First-principles data

When Ba2RhH4 (I4/mmm) is calculated with DFT (r2SCAN), the r2SCAN resistivity of a square wire of width 8 nm at 300 K is 35.3 μΩ cm.
We ran DFT (r2SCAN) on Ba2IrH4 (I4/mmm) and found that its r2SCAN resistivity of a square wire of width 8 nm at 300 K is 39.3 μΩ cm.
When Cs2PtHgCd (Immm) is calculated with DFT (r2SCAN), the r2SCAN resistivity of a square wire of width 8 nm at 300 K is 28.7 μΩ cm.
We ran DFT (r2SCAN) on YCdGe (I4/mmm) and found that its r2SCAN resistivity of a square wire of width 8 nm at 300 K is 34.3 μΩ cm.
We ran DFT (r2SCAN) on Sc2B3H (R-3m) and found that its r2SCAN resistivity of a square wire of width 8 nm at 300 K is 25.4 μΩ cm.
When cubic In2Pd (#225) is calculated with DFT (r2SCAN), the r2SCAN resistivity of a square wire of width 8 nm at 300 K is 16.2 μΩ cm.
We ran DFT (r2SCAN) on orthorhombic Pd2MgCa2 (#71) and found that its r2SCAN resistivity of a square wire of width 8 nm at 300 K is 17.7 μΩ cm.
We ran DFT (r2SCAN) on LaNi (Cmcm) and found that its r2SCAN resistivity of a square wire of width 8 nm at 300 K is 38.8 μΩ cm.
We ran DFT (r2SCAN) on orthorhombic Pt2Li2B (#55) and found that its r2SCAN resistivity of a square wire of width 8 nm at 300 K is 37.2 μΩ cm.
When tetragonal Sn3ZnBa (#107) is calculated with DFT (r2SCAN), the r2SCAN resistivity of a square wire of width 8 nm at 300 K is 25.3 μΩ cm.
We ran DFT (r2SCAN) on tetragonal BaB5C (#99) and found that its r2SCAN resistivity of a square wire of width 8 nm at 300 K is 29.5 μΩ cm.
We ran DFT (r2SCAN) on D022 Al3Hf and found that its r2SCAN resistivity of a square wire of width 8 nm at 300 K is 27.4 μΩ cm.